{"compound": "O4Pd2Pr", "space_group": "I41/a", "method": "r2SCAN", "unscreened plasma frequency [eV]": 2.20, "RMS Fermi velocity [×10⁵ m/s]": 1.95, "product of electrical resistivity ρ and carrier mean free path λ [×10⁻¹⁶ Ω m²]": 25.5, "lowest Drude plasma frequency [eV]": 0.56, "ωp,max [eV]": 2.67, "resistivity–mean free path product along the best axis [×10⁻¹⁶ Ω m²]": 17.8}
{"compound": "PSr4", "space_group": "Fdd2", "method": "r²SCAN+rVV10", "unscreened plasma frequency [eV]": 0.46, "RMS Fermi velocity [×10⁵ m/s]": 2.04, "product of electrical resistivity ρ and carrier mean free path λ [×10⁻¹⁶ Ω m²]": 574, "lowest Drude plasma frequency [eV]": 0.44, "ωp,max [eV]": 0.48, "resistivity–mean free path product along the best axis [×10⁻¹⁶ Ω m²]": 475}